Computed values

Within a collision-limit estimate on ωB97M-V//PBE0-D3(BJ), the gas-phase reaction NiCl2 → NiCl + Cl (remark: not checked against measurements) is found to have a log10 of an upper bound on the high-pressure rate constant in s⁻¹ (200 °C) of -23.3, a log10 of an upper bound on the high-pressure rate constant in s⁻¹ (300 °C) of -16.4 and a log10 of an upper bound on the high-pressure rate constant in s⁻¹ (400 °C) of -11.5.